Computed values

When tetrakis(dimethylamido)hafnium adsorbed on amorphous HfO2 with 6.7 F per nm² (1.19 nm² cell) is calculated with transition-state theory on optB88-vdW//r2SCAN+rVV10 (remark: not checked against measurements; one patch of a glass that a learned potential made; the slab has a lower form), the Arrhenius activation energy of molecular desorption (250 °C) is 2.57 eV, the log10 of the rate constant of molecular desorption in s⁻¹ (150 °C) is -7.4, the log10 of the rate constant of molecular desorption in s⁻¹ (250 °C) is -1.6, the log10 of the rate constant of molecular desorption in s⁻¹ (350 °C) is 2.4 and the log10 of the rate constant of molecular desorption in s⁻¹ (450 °C) is 5.2. When tetrakis(dimethylamido)hafnium adsorbed on a full inhibitor layer of pinacolborane (bound by HBpin → BC6H12O2* + ½ H2; 2.7 per nm²), less one molecule per cell, on clean W(110) (surface cell area 1.48 nm²) is calculated with transition-state theory on optB88-vdW//r2SCAN+rVV10 (remark: not checked against measurements; with estimated vibrations), the Arrhenius activation energy of molecular desorption (250 °C) is 1.26 eV, the log10 of the rate constant of molecular desorption in s⁻¹ (150 °C) is 4.1, the log10 of the rate constant of molecular desorption in s⁻¹ (250 °C) is 7.0 and the log10 of the rate constant of molecular desorption in s⁻¹ (350 °C) is 8.9. We ran transition-state theory on r2SCAN+rVV10 on tricarbonyl(trimethylenemethane)ruthenium adsorbed on α-cristobalite SiO2(101) with 4.9 OCH3 per nm² (1.63 nm² cell) (remark: not checked against measurements) and found that its Arrhenius activation energy of molecular desorption (250 °C) is 0.41 eV, its log10 of the prefactor of molecular desorption in s⁻¹ (250 °C) is 16.9, its log10 of the rate constant of molecular desorption in s⁻¹ (150 °C) is 11.9 and its log10 of the rate constant of molecular desorption in s⁻¹ (250 °C) is 12.9. When tetrakis(dimethylamido)hafnium adsorbed on a full inhibitor layer of benzenethiol (bound by PhSH → C6H5S* + ½ H2; 1.9 per nm²), less one molecule per cell, on clean Ru(0001) (surface cell area 1.57 nm²) is calculated with transition-state theory on optB88-vdW//r2SCAN+rVV10 (remark: not checked against measurements; the inhibitors move aside, over an unknown barrier; with estimated vibrations), the Arrhenius activation energy of molecular desorption (250 °C) is 2.31 eV, the log10 of the rate constant of molecular desorption in s⁻¹ (150 °C) is -4.0, the log10 of the rate constant of molecular desorption in s⁻¹ (250 °C) is 1.3 and the log10 of the rate constant of molecular desorption in s⁻¹ (350 °C) is 4.9. When trimethylindium adsorbed on a full inhibitor layer of aniline (bound by aniline → C6H6N* + ½ H2; 4.5 per nm²), less one molecule per cell, on clean TiN(100) surface (surface cell area 1.78 nm²) is calculated with transition-state theory on r2SCAN+rVV10 (remark: not checked against measurements; with estimated vibrations), the Arrhenius activation energy of molecular desorption (250 °C) is 0.99 eV, the log10 of the prefactor of molecular desorption in s⁻¹ (250 °C) is 18.3, the log10 of the rate constant of molecular desorption in s⁻¹ (150 °C) is 6.5, the log10 of the rate constant of molecular desorption in s⁻¹ (250 °C) is 8.8 and the log10 of the rate constant of molecular desorption in s⁻¹ (350 °C) is 10.3. When bis(cyclopentadienyl)dimethylhafnium adsorbed on a full inhibitor layer of pyridine (bound by pyridine → C5H4N* + ½ H2; 4.7 per nm²), less one molecule per cell, on clean Cu(111) (surface cell area 1.48 nm²) is calculated with transition-state theory on r2SCAN+rVV10 (remark: not checked against measurements; with estimated vibrations), the Arrhenius activation energy of molecular desorption (250 °C) is 0.61 eV, the log10 of the prefactor of molecular desorption in s⁻¹ (250 °C) is 17.8, the log10 of the rate constant of molecular desorption in s⁻¹ (150 °C) is 10.5, the log10 of the rate constant of molecular desorption in s⁻¹ (250 °C) is 11.9 and the log10 of the rate constant of molecular desorption in s⁻¹ (350 °C) is 12.8.